{"formula": "NiPtO3", "sg": "#14", "xc": "r²SCAN+U", "formation energy [eV/atom]": -0.9}
{"formula": "Fe5As4", "sg": "#87", "xc": "DFT-r2SCAN", "formation energy [eV/atom]": -0.1}
{"formula": "Li4RhIrPd8Ag6In12", "sg": "#216", "xc": "rev-vdW-DF2", "formation energy [eV/atom]": -0.3}
{"formula": "CsAgZn12Al2", "sg": "#189", "xc": "r²SCAN+rVV10", "formation energy [eV/atom]": 0.0}
{"formula": "nickel ditelluride", "sg": "#205", "xc": "DFT-r2SCAN", "formation energy [eV/atom]": -0.2, "lab value": "NiTe2 (P-3m1): formation enthalpy -21 kcal/mol (298 K)"}
{"formula": "Na3Ca2Th3F18", "sg": "#229", "xc": "r²SCAN+rVV10", "formation energy [eV/atom]": -4.0}
{"formula": "Na8SnGe7O12", "sg": "#146", "xc": "DFT-r2SCAN", "formation energy [eV/atom]": -1.5}
{"formula": "Hg(NO3)2", "sg": "#147", "xc": "r²SCAN+D4", "formation energy [eV/atom]": -0.3}
{"formula": "VSb2I2", "sg": "P-3m1", "xc": "r²SCAN+rVV10", "formation energy [eV/atom]": -0.5}
{"formula": "ZrSe", "sg": "#129", "xc": "DFT-r2SCAN", "formation energy [eV/atom]": -1.4}
{"formula": "LaB7C3N4", "sg": "#176", "xc": "DFT-r2SCAN", "formation energy [eV/atom]": -0.9}
{"formula": "La6MoO12", "sg": "#148", "xc": "DFT-r2SCAN", "formation energy [eV/atom]": -3.4}
{"formula": "Co24TaSe50", "sg": "P-3m1", "xc": "r²SCAN+rVV10", "formation energy [eV/atom]": -0.3}
{"formula": "NiHf(BO3)2", "sg": "#148", "xc": "r²SCAN+U", "formation energy [eV/atom]": -2.8}
{"formula": "CsCuSiS3", "sg": "#4", "xc": "r²SCAN+rVV10", "formation energy [eV/atom]": -0.9}
{"formula": "Nb2InC MAX phase", "sg": "P63/mmc", "xc": "r²SCAN+rVV10", "formation energy [eV/atom]": -0.5}